## PbSi$_5$C$_6$ (space group P31m)
DFT-PBE results
hole mass (harmonic mean over directions): 0.633 m_e
shear modulus (Hill average): 153.9 GPa
Young's modulus (Hill average): 362.6 GPa
elastic constant C11: 414.4 GPa
elastic constant C12: 93.33 GPa

## ScInN2 (space group Pmn21), +1.6% uniaxial strain along [001]
r2SCAN+D3(BJ) results
hole mass (harmonic mean over directions): 1.035 m_e
energy relative to the unstrained cell: 0.923 meV/atom
uniaxial stress, positive in tension: 1.288 GPa

## BAl$_2$N$_3$ (space group Immm)
PBE+D3(BJ) results
hole mass (harmonic mean over directions): 0.591 m_e

## ordered Ba$_{0.5}$Sr$_{0.5}$ZrO$_3$ (space group I$\bar{4}$2m)
vdW-DF-cx results
remark: doubtful
hole mass (harmonic mean over directions): 2.761 m_e

## Cs$_3$CdCl$_5$ (space group I4/mcm), lattice parameters set to Cs$_3$ZnCl$_5$ values
DFT-PBE results
remark: doubtful
hole mass (harmonic mean over directions): 3.266 m_e

## K$_2$PbSnCl$_6$ (space group P4/mmm)
DFT (LDA) results
hole mass (harmonic mean over directions): 0.131 m_e

## scandium mononitride (space group P6$_3$/mmc), +1.5% (0001) biaxial strain
optB88-vdW results
hole mass (harmonic mean over directions): 0.355 m_e
energy relative to the unstrained cell: 6.147 meV/atom
mean in-plane stress, positive in tension: 4.713 GPa

## La4O4SSe (space group P2/m)
DFT (LDA) results
hole mass (harmonic mean over directions): 1.199 m_e

## ordered GeSe$_{0.75}$Te$_{0.25}$ (space group P4mm)
DFT-r2SCAN results
hole mass (harmonic mean over directions): 0.086 m_e

## ordered PbHf$_{0.5}$Ti$_{0.5}$O$_3$ (space group I4mm), pressure: 7.5 GPa
r2SCAN+SOC results
hole mass (harmonic mean over directions): 0.492 m_e

## ordered In$_{0.5}$Ga$_{0.5}$S (space group P$\bar{6}$m2)
rSCAN results
hole mass (harmonic mean over directions): 0.400 m_e

## Al4Te2SeS (space group Pm), +0.5% biaxial strain in the (100) plane
DFT-PBE results
hole mass (harmonic mean over directions): 1.466 m_e
energy relative to the unstrained cell: 0.196 meV/atom
mean in-plane stress, positive in tension: 0.236 GPa

## Cd2HfGeO6 (space group R3)
DFT-PBEsol results
hole mass (harmonic mean over directions): 2.203 m_e

## Pb2CdWO6 (space group Imm2)
DFT-r2SCAN results
remark: doubtful
hole mass (harmonic mean over directions): 1.683 m_e

## SrHfSi3O9 (space group P-6c2)
BLYP results
hole mass (harmonic mean over directions): 2.748 m_e

## Bi$_2$Te$_2$S, two-dimensional crystal
DFT-PBE results
hole mass (harmonic mean over directions): 0.350 m_e

## strontium hafnate (space group P4mm)
DFT-PBEsol results
remark: doubtful
hole mass (harmonic mean over directions): 1.325 m_e

## ordered BaZr$_{0.5}$Ti$_{0.5}$O$_3$ (space group Pmm2)
GLLB-SC results
remark: doubtful
hole mass (harmonic mean over directions): 1.512 m_e

## InGaScAlO$_6$ (space group Cm), (001)-plane biaxial strain: +2.4%, cell clamped out of plane
DFT-PBEsol results
hole mass (harmonic mean over directions): 2.746 m_e
energy relative to the unstrained cell: 13.81 meV/atom
mean in-plane stress, positive in tension: 7.829 GPa

## lead monoxide, two-dimensional crystal
DFT-r2SCAN results
remark: doubtful: two programs disagree under PBEsol
hole mass (harmonic mean over directions): 0.657 m_e

## ZrGeO4 (space group I-4m2), at 4 GPa
DFT-PBEsol results
remark: doubtful
hole mass (harmonic mean over directions): 4.956 m_e

## cubic strontium stannate (space group Pm$\bar{3}$m)
DFT-PBEsol results
remark: doubtful
hole mass (harmonic mean over directions): 0.990 m_e

## ordered In$_{0.4}$Al$_{0.6}$P$_{0.2}$As$_{0.8}$ (space group Cm)
DFT (LDA) results
hole mass (harmonic mean over directions): 0.383 m_e

## AlSiGeTaO$_8$ (space group I$\bar{4}$m2)
GLLB-SC results
hole mass (harmonic mean over directions): 1.618 m_e